{"formula": "amorphous HfO2 with 6.7 OH/nm²", "case": "reaction [C2H5O]* + Hf(NMe2)4 → NMe2* + [C2H5O]Hf(NMe2)3 (Hf(NMe2)4 = tetrakis(dimethylamido)hafnium) at a full inhibitor layer of ethanol (bound by EtOH + OH* → C2H5O* + H2O; 5.9 per nm²), less one molecule per cell,, surface cell area 1.19 nm²", "xc": "ωB97M-V//r2SCAN+rVV10", "remark": "not checked against measurements; a higher saddle may lie on the way; an unconfirmed saddle; one patch of a glass that a learned potential made", "TS energy relative to separated reactants [eV]": 0.78, "activation barrier from the adsorbed state [eV]": 1.75}
{"formula": "amorphous Si2N2O", "case": "reaction Si-O + HCl → Si-Cl + H-O of one molecule with one Si-O bond, at one 1.63 Å bond picked for a low transition state, with the attacked Si bonded to 3 O and 1 N, and the leaving O to 2 Si at an angle of 122° to the bond", "xc": "r2SCAN+rVV10", "remark": "barely checked against measurements; a learned potential made the glass; probably about 0.2 eV too low, to judge by coupled cluster on molecules; the attacked bond doesn't fully break", "barrier height ΔE‡ relative to the infinitely separated molecule and glass [eV]": 0.80, "reaction barrier measured from the molecule's most stable state beside the bond [eV]": 0.86}
{"formula": "Cu2O(100) with bridging OH at an areal density of 5.6/nm², standing in for copper's native oxide", "case": "reaction O-H* + Ru(tmm)(CO)3 → O-Ru(CO)3(tmm·H)* (Ru(tmm)(CO)3 = tricarbonyl(trimethylenemethane)ruthenium) at a full inhibitor layer of 3-hexyne (bound by hexyne + H* → C6H11*; 2.8 per nm²), surface cell area 1.43 nm²", "xc": "optB88-vdW//r2SCAN+rVV10", "remark": "not checked against measurements", "TS energy relative to separated reactants [eV]": 2.38, "activation barrier from the adsorbed state [eV]": 3.04, "ΔE_TS = E_TS(with inhibitor) − E_TS(without inhibitor), best site on each surface [eV]": 2.21, "ΔE_rxn (separated reactants → adsorbed products) [eV]": 1.55}
{"formula": "clean ruthenium (0001) surface", "case": "reaction Ru(dmbd)(CO)3 → Ru(dmbd)(CO)2* + CO* (Ru(dmbd)(CO)3 = tricarbonyl(2,3-dimethylbutadiene)ruthenium) at a full inhibitor layer of ethanol (bound by EtOH → C2H5O* + ½ H2; 5.7 per nm²), less one molecule per cell,, surface cell area 1.57 nm²", "xc": "r2SCAN+rVV10", "remark": "not checked against measurements; the inhibitors move aside, over an unknown barrier; the top may be a constrained point on the way into the layer", "TS energy relative to separated reactants [eV]": 0.73}
{"formula": "phosphorus-doped oxide (PSG) with 1 P per 8 Si (Si32P4O74 cell)", "case": "reaction Si-O + HBr → Si-Br + H-O of one molecule with one Si-O bond, averaged over 3 representative bonds", "xc": "PBE0-D3(BJ) on r2SCAN+rVV10 geometries", "remark": "barely checked against measurements; the glass is a bond-switching model; probably about 0.2 eV too low, to judge by coupled cluster on molecules; at some sites the attacked bond doesn't fully break", "barrier height ΔE‡ relative to the infinitely separated molecule and glass [eV]": 1.87, "reaction barrier measured from the molecule's most stable state beside the bond [eV]": 1.75}
{"formula": "bare Co(0001)", "case": "reaction MoO2Cl2 → MoO2Cl* + Cl* at a full inhibitor layer of ethanol (bound by EtOH → C2H5O* + ½ H2; 5.4 per nm²), 1.47 nm² cell", "xc": "rev-vdW-DF2//r2SCAN+rVV10", "remark": "not checked against measurements; from a constrained structure, not a true saddle; the inhibitors move aside, over an unknown barrier; the top may be a constrained point on the way into the layer", "TS energy relative to separated reactants [eV]": -0.01}
{"formula": "a-Si3N4 with 4.3 NH2/nm² and 4.3 NH/nm²", "case": "reaction [CH3O3S]* + Mo(CO)6 → [CH3O3S]Mo(CO)5* + CO at a full inhibitor layer of methanesulfonic acid (bound by MeSO3H + NH2* → CH3SO3* + NH3; 3.4 per nm²), less one molecule per cell,, surface cell area 1.16 nm²", "xc": "optB88-vdW//r2SCAN+rVV10", "remark": "not checked against measurements; its edge-sharing tetrahedra may be unusually reactive; one patch of a glass that a learned potential made; the slab has a lower form", "TS energy relative to separated reactants [eV]": 0.78, "activation barrier from the adsorbed state [eV]": 1.64, "ΔE_rxn (separated reactants → adsorbed products) [eV]": 0.57, "energy of the separated products relative to the separated reactants [eV]": 0.58}
{"formula": "amorphous TiO2 with 4.1 OH per nm²", "case": "reaction O-H* + MoCl5 → O-MoCl4* + HCl at a full inhibitor layer of aniline (bound by aniline + OH* → C6H6N* + H2O; 2.7 per nm²), less one molecule per cell,, 1.46 nm² cell", "xc": "optB88-vdW//r2SCAN+rVV10", "remark": "not checked against measurements; from a constrained structure, not a true saddle; its electronic state is in doubt; one patch of a glass that a learned potential made; the products lie above the transition state", "TS energy relative to separated reactants [eV]": -1.12, "ΔE_TS = E_TS(with inhibitor) − E_TS(without inhibitor), best site on each surface [eV]": -0.22}
{"formula": "clean molybdenum (110) surface", "case": "reaction Mo(CO)6 → Mo(CO)5* + CO* at a full inhibitor layer of pyrrole (bound by pyrrole → C4H4N* + ½ H2; 4.6 per nm²), surface cell area 1.54 nm²", "xc": "rev-vdW-DF2//r2SCAN+rVV10", "remark": "not checked against measurements; a structure isn't fully relaxed; from a constrained structure, not a true saddle", "TS energy relative to separated reactants [eV]": 3.38, "activation barrier from the adsorbed state [eV]": 3.86, "ΔE_TS = E_TS(with inhibitor) − E_TS(without inhibitor), best site on each surface [eV]": 8.00}
{"formula": "low-k organosilicate glass (SiCOH) with a 1:1 CH3:Si ratio (Si22C22O33H66 supercell)", "case": "reaction Si-CH3 + HCl → Si-Cl + CH4 of one molecule with one Si-CH3 bond, one bond chosen for product stability, 1.85 Å long, coordination 2 O + 2 C at the attacked Si and 3 H + 1 Si at the leaving C, angles to the bond at that C 110°, 111°, 112°", "xc": "r2SCAN on r2SCAN+rVV10 geometries", "remark": "barely checked against measurements; the glass is a bond-switching model; probably about 0.2 eV too low, to judge by coupled cluster on molecules", "barrier height ΔE‡ relative to the infinitely separated molecule and glass [eV]": 1.65, "reaction barrier measured from the molecule's most stable state beside the bond [eV]": 1.38}
{"formula": "clean TiN(100)", "case": "reaction Ru(EtCp)(dmpd) → Ru(EtCp)* + dmpd* (Ru(EtCp)(dmpd) = (2,4-dimethylpentadienyl)(ethylcyclopentadienyl)ruthenium) at a full inhibitor layer of 3-hexyne (bound by hexyne → C6H9* + ½ H2; 2.8 per nm²), surface cell area 1.78 nm²", "xc": "r2SCAN+rVV10", "remark": "not checked against measurements; from a constrained structure, not a true saddle", "TS energy relative to separated reactants [eV]": 4.41, "activation barrier from the adsorbed state [eV]": 5.27, "ΔE_TS = E_TS(with inhibitor) − E_TS(without inhibitor), best site on each surface [eV]": 4.33}
{"formula": "amorphous Si4O5N2", "case": "reaction Si-N + HF → Si-F + H-N of one molecule with one Si-N bond, at one 1.73 Å bond picked as typical, with the attacked Si bonded to 2 O and 2 N, and the leaving N to 3 Si at angles of 107° and 129° to the bond", "xc": "r2SCAN+rVV10", "remark": "barely checked against measurements; a learned potential made the glass; probably about 0.2 eV too low, to judge by coupled cluster on molecules; the attacked bond doesn't fully break", "barrier height ΔE‡ relative to the infinitely separated molecule and glass [eV]": 0.86, "reaction barrier measured from the molecule's most stable state beside the bond [eV]": 1.33}
{"formula": "amorphous Al2O3 with 7.2 OH/nm²", "case": "reaction O-H* + Zr(NMe2)4 → O-Zr(NMe2)3* + HNMe2 (Zr(NMe2)4 = tetrakis(dimethylamido)zirconium), surface cell area 1.11 nm²", "xc": "ωB97M-V//r2SCAN+rVV10", "remark": "r2SCAN+rVV10 missed its lab check on barriers; crowded by its periodic images; one patch of a glass that a learned potential made; the slab has a lower form", "TS energy relative to separated reactants [eV]": -2.07}
{"formula": "amorphous SiO2 with 4.1 OH per nm²", "case": "reaction O-H* + Hf(NO3)4 → O-Hf(NO3)3* + HNO3 at a full inhibitor layer of acetic acid (bound by AcOH + OH* → C2H3O2* + H2O; 3.4 per nm²), less one molecule per cell,, 1.45 nm² cell", "xc": "rev-vdW-DF2//r2SCAN+rVV10", "remark": "not checked against measurements; one patch of a glass that a learned potential made; the slab has a lower form", "TS energy relative to separated reactants [eV]": -0.40, "activation barrier from the adsorbed state [eV]": 0.81, "ΔE_TS = E_TS(with inhibitor) − E_TS(without inhibitor), best site on each surface [eV]": -0.15, "ΔE_rxn (separated reactants → adsorbed products) [eV]": -0.43, "energy of the separated products relative to the separated reactants [eV]": -0.04}
{"formula": "glassy Al3O3N", "case": "reaction Al-O + H2O → Al-OH + H-O of one molecule with one Al-O bond, single representative site, d(Al–O) = 1.79 Å, attacked Al coordination: 2 O + 2 N, leaving O coordination: 3 Al, ∠Al–O–Al = 89° and 131° to the breaking bond", "xc": "r2SCAN+rVV10", "remark": "barely checked against measurements; a learned potential made the glass; probably about 0.2 eV too low, to judge by coupled cluster on molecules; the search is unsure in glasses with a metal; the attacked bond doesn't fully break", "barrier height ΔE‡ relative to the infinitely separated molecule and glass [eV]": 1.72}
{"formula": "disordered RuO2 on Ru(0001) with an OH density of 3.8 nm⁻² (ruthenium native-oxide model)", "case": "reaction WF6 → WF5* + F* (with further changes of bonds), surface cell area 1.57 nm²", "xc": "rev-vdW-DF2//r2SCAN+rVV10", "remark": "r2SCAN+rVV10 missed its lab check on barriers; its electronic state is in doubt; one patch of a glass that a learned potential made", "TS energy relative to separated reactants [eV]": -0.32}
{"formula": "organosilicate glass (SiCOH) with two methyl groups to three Si (modelled as Si27C18O45H54)", "case": "reaction Si-CH3 + HF → Si-F + CH4 of one molecule with one Si-CH3 bond, at one 1.84 Å bond picked for a low product, with the attacked Si bonded to 3 O and 1 C, and the leaving C to 3 H and 1 Si at angles of 107°, 112° and 113° to the bond", "xc": "PBE0-D3(BJ) on r2SCAN+rVV10 geometries", "remark": "barely checked against measurements; the glass is a bond-switching model; probably about 0.2 eV too low, to judge by coupled cluster on molecules", "barrier height ΔE‡ relative to the infinitely separated molecule and glass [eV]": 1.57, "reaction barrier measured from the molecule's most stable state beside the bond [eV]": 1.75}
{"formula": "bare Cu(111)", "case": "reaction [C5H7O2]* + Ru(dmbd)(CO)3 → [C5H7O2]Ru(dmbd)(CO)2* + CO (Ru(dmbd)(CO)3 = tricarbonyl(2,3-dimethylbutadiene)ruthenium) at a full inhibitor layer of acetylacetone (enol) (bound by Hacac → C5H7O2* + ½ H2; 2.7 per nm²), 1.48 nm² cell", "xc": "rev-vdW-DF2//r2SCAN+rVV10", "remark": "not checked against measurements", "TS energy relative to separated reactants [eV]": 1.53, "activation barrier from the adsorbed state [eV]": 1.99, "ΔE_rxn (separated reactants → adsorbed products) [eV]": 1.35, "energy of the separated products relative to the separated reactants [eV]": 1.48}
{"formula": "bare W(110)", "case": "reaction MoOF4 → MoF4* + O* at a full inhibitor layer of acetylacetone (enol) (bound by Hacac → C5H7O2* + ½ H2; 2.7 per nm²), less one molecule per cell,, 1.48 nm² cell", "xc": "r2SCAN+rVV10", "remark": "not checked against measurements", "TS energy relative to separated reactants [eV]": -4.29, "activation barrier from the adsorbed state [eV]": 0.29, "ΔE_TS = E_TS(with inhibitor) − E_TS(without inhibitor), best site on each surface [eV]": -0.02, "ΔE_rxn (separated reactants → adsorbed products) [eV]": -5.24}
{"formula": "Si28B6P4O75 glass (a borophosphosilicate with Si, B and P in the atomic proportions 14:3:2)", "case": "reaction B-O + HCl → B-Cl + H-O of one molecule with one B-O bond, for one 1.38 Å bond taken as typical, with O (linking 1 B and 1 P at 142°) displaced from the attacked B (3-fold coordinated by O)", "xc": "rev-vdW-DF2 on r2SCAN+rVV10 geometries", "remark": "barely checked against measurements; the glass is a bond-switching model; probably about 0.2 eV too low, to judge by coupled cluster on molecules", "barrier height ΔE‡ relative to the infinitely separated molecule and glass [eV]": 1.47, "reaction barrier measured from the molecule's most stable state beside the bond [eV]": 1.60}
{"formula": "a-MoO3 with 4.1 OH/nm² (Mo native oxide model)", "case": "reaction [C4H9O3P]H* + HfCl4 → [C4H9O3P]HfCl3* + HCl at a full inhibitor layer of butylphosphonic acid (bound by BuPO3H2 + OH* → PC4H10O3* + H2O; 3.4 per nm²), surface cell area 1.46 nm²", "xc": "ωB97M-V//r2SCAN+rVV10", "remark": "not checked against measurements; from a constrained structure, not a true saddle; one patch of a glass that a learned potential made", "TS energy relative to separated reactants [eV]": -1.17}
{"formula": "amorphous Ta2O5 with 4.7 OH/nm²", "case": "reaction O-[C3H9Si]* + Ru(EtCp)2 → O-Ru(EtCp)* + [C3H9Si]EtCp (Ru(EtCp)2 = bis(ethylcyclopentadienyl)ruthenium) at a full inhibitor layer of (dimethylamino)trimethylsilane (bound by SiMe3(NMe2) + H* → SiC3H9* + C2H7N; 3.9 per nm²), surface cell area 1.27 nm²", "xc": "ωB97M-V//r2SCAN+rVV10", "remark": "not checked against measurements; from a constrained structure, not a true saddle; one patch of a glass that a learned potential made; the slab has a lower form", "TS energy relative to separated reactants [eV]": 5.72}
{"formula": "hydroxylated ZrO2(-111) in the monoclinic phase, with 4.5 bridging OH/nm²", "case": "reaction Ru(tmm)(CO)3 → Ru(tmm)(CO)2* + CO (Ru(tmm)(CO)3 = tricarbonyl(trimethylenemethane)ruthenium) at a full inhibitor layer of aniline (bound by aniline + OH* → C6H6N* + H2O; 2.3 per nm²), surface cell area 1.33 nm²", "xc": "rev-vdW-DF2//r2SCAN+rVV10", "remark": "not checked against measurements", "TS energy relative to separated reactants [eV]": 1.40, "activation barrier from the adsorbed state [eV]": 2.11, "ΔE_TS = E_TS(with inhibitor) − E_TS(without inhibitor), best site on each surface [eV]": 0.48, "ΔE_rxn (separated reactants → adsorbed products) [eV]": 1.08}
{"formula": "glassy HfSiO4", "case": "reaction Hf-O + H2 → Hf-H + H-O of one molecule with one Hf-O bond, averaged over 3 representative bonds", "xc": "rev-vdW-DF2 on r2SCAN+rVV10 geometries", "remark": "barely checked against measurements; a learned potential made the glass; probably about 0.2 eV too low, to judge by coupled cluster on molecules; the search is unsure in glasses with a metal; at some sites the attacked bond doesn't fully break", "barrier height ΔE‡ relative to the infinitely separated molecule and glass [eV]": 1.93}
{"formula": "amorphous WO3 with 4.1 × 10¹⁴ OH/cm² (model of W native oxide)", "case": "reaction Hf(NMe2)4 → HfC8H24N4(H2)* (in which the surface's O-H bond parts, with what it took from the surface in brackets; Hf(NMe2)4 = tetrakis(dimethylamido)hafnium) at a full inhibitor layer of acetic acid (bound by AcOH + OH* → C2H3O2* + H2O; 3.4 per nm²), less one molecule per cell,, surface cell area 1.46 nm²", "xc": "r2SCAN+rVV10", "remark": "not checked against measurements; one patch of a glass that a learned potential made", "TS energy relative to separated reactants [eV]": -0.92, "activation barrier from the adsorbed state [eV]": 0.68, "ΔE_rxn (separated reactants → adsorbed products) [eV]": -3.27}
{"formula": "bare Si(001)-2×1 surface with one As atom occupying the closest equivalent top-layer position that has no bond to the site", "case": "reaction PH3(g) → PH2* + H* (dissociative adsorption) at the two atoms of one dimer (bare Si and bare Si), 2.36 nm² supercell", "xc": "HSE06-D3(BJ)//r2SCAN+rVV10", "remark": "r2SCAN+rVV10 missed its lab check on barriers", "transition state energy with respect to the isolated reactants [eV]": -0.61, "reverse activation barrier E_a(rev) [eV]": 1.87}